Computed values

Q: What does HSE06 on r2SCAN geometries give for Fe on Ga's site at the As core of the 90° Shockley partial in GaAs in F-43m (Burgers vector 1/6⟨112⟩, line along ⟨110⟩, glide plane (111), core structure: glide set, with the double-period reconstruction, one defect per 16.0 Å of line) (remark: the same calculation in r2SCAN missed its lab check in Si; includes the potential of a charged line, which depends on the cell)?
A: The segregation energy to the dislocation for charge state -1, sign chosen so that positive means attraction is 0.76 eV.

Q: What does DFT-PBEsol give for substitutional Pt (Mo site) at the mixed-character 1/2⟨111⟩ dislocation with 71° between line and Burgers vector in molybdenum in Im-3m (Burgers vector 1/2⟨111⟩, line along ⟨111⟩, glide plane (110), one defect per 8.1 Å of line) (remark: the same calculation in r2SCAN missed its lab check in other metals)?
A: The defect–dislocation binding energy, positive for attraction is 0.87 eV.

Q: What does HSE06 on r2SCAN geometries give for interstitial Ni at the threading screw (c-type) dislocation in gallium nitride in P6₃mc (Burgers vector [0001], line along [0001], lowest core structure found, one defect per 10.4 Å of line) (remark: the same calculation in r2SCAN missed its lab check in Si)?
A: The defect–dislocation binding energy at EF = EV + 1.36 eV, positive for attraction is 3.45 eV and the defect–dislocation binding energy at EF = EV + 3.07 eV, positive for attraction is 4.63 eV.

Q: What does HSE06 on r2SCAN geometries give for Mg on an interstitial site at the Frank sessile partial dislocation of interstitial type in silicon in Fd-3m (Burgers vector 1/3⟨111⟩, line along ⟨110⟩, fault plane (111), core structure: 5/7 ring, with every atom fourfold, one defect per 15.4 Å of line) (remark: the same calculation in r2SCAN missed its lab check)?
A: The defect–dislocation binding energy at midgap EF, q = 0 at the core and q = +2 in the bulk, positive for attraction is 0.78 eV and the segregation energy to the dislocation for charge state +2, sign chosen so that positive means attraction is 0.74 eV.

Q: What does DFT-r2SCAN give for interstitial carbon at the basal 30° Shockley partial with an silicon core in silicon carbide in P6₃mc (4H polytype, Burgers vector 1/3⟨1-100⟩, line along ⟨11-20⟩, glide plane (0001), core structure: glide set, with its core atoms paired along the line, one defect per 12.3 Å of line) (remark: this method missed its lab check in Si)?
A: The defect–dislocation binding energy at midgap EF, q = +1 at the core and q = 0 in the bulk, positive for attraction is 2.13 eV, the segregation energy to the dislocation for charge state +2, sign chosen so that positive means attraction is 2.28 eV, the segregation energy to the dislocation for charge state +1, sign chosen so that positive means attraction is 2.30 eV, the segregation energy to the dislocation for charge state 0, sign chosen so that positive means attraction is 2.17 eV and the segregation energy to the dislocation for charge state -1, sign chosen so that positive means attraction is 2.61 eV.

Q: What does DFT-PBEsol give for W_i at the pure screw dislocation, b = (1/2)⟨111⟩, in tungsten in Im-3m (Burgers vector 1/2⟨111⟩, line along ⟨111⟩, one defect per 8.2 Å of line) (remark: the same calculation in r2SCAN missed its lab check; may not be converged with the cell's size)?
A: The defect–dislocation binding energy, positive for attraction is 3.40 eV.

Q: What does DFT-PBEsol give for Ga_Cu at the 1/2⟨110⟩ edge dislocation in copper in Fm-3m (Burgers vector 1/2⟨110⟩, line along ⟨112⟩, glide plane (111), one defect per 8.7 Å of line) (remark: the same calculation in r2SCAN missed its lab check)?
A: The defect–dislocation binding energy, positive for attraction is 0.13 eV.

Q: What does DFT-r2SCAN give for B on Ge's site at the 30° Shockley partial in Ge in Fd-3m (Burgers vector 1/6⟨112⟩, line along ⟨110⟩, glide plane (111), core structure: glide set, with its core atoms paired along the line, one defect per 16.1 Å of line) (remark: this method missed its lab check in Si)?
A: The segregation energy to the dislocation for charge state -1, sign chosen so that positive means attraction is 0.24 eV.

Q: What does DFT-PBEsol give for interstitial Cl at the 60° dislocation with Burgers vector b = 1/2⟨110⟩ in rhodium in Fm-3m (Burgers vector 1/2⟨110⟩, line along ⟨110⟩, glide plane (111), one defect per 8.0 Å of line) (remark: the same calculation in r2SCAN missed its lab check in other metals)?
A: The defect–dislocation binding energy, positive for attraction is 2.75 eV.

Q: What does DFT-PBEsol give for Nb on Ru's site at the basal ⟨a⟩ edge dislocation in Ru in P63/mmc (Burgers vector 1/3⟨11-20⟩, line along ⟨1-100⟩, glide plane (0001), one defect per 9.3 Å of line) (remark: the same calculation in r2SCAN missed its lab check in other metals)?
A: The defect–dislocation binding energy, positive for attraction is 1.19 eV.